HSE06-D3(BJ)//r2SCAN+rVV10 run on (011̄2) facet of InF₃, ligand transfer F* + AlCl(CH3)2 → Cl* + AlF(CH3)2, which hands Cl to a top In atom (originally bonded to 6 F; already with 1 Cl in place of as many F), 1.17 nm² slab cell (remark: not checked against measurements) finished: relative energy of the most stable bound configuration found, referenced to the separated reactants = -2.59 eV